First-principles data

1. tetragonal V4Ru4Ni5 (I4/m): r2SCAN+rVV10 volume 12.2 Å³/atom
2. triclinic SnGe2C3Si2 (P1): SevenNet-0 (machine-learned potential) volume 14.3 Å³/atom
3. monoclinic InSeS (Cm): r2SCAN+D3(BJ) volume 24.4 Å³/atom
4. tetragonal TaVSi (P4/nmm): r2SCAN volume 14.5 Å³/atom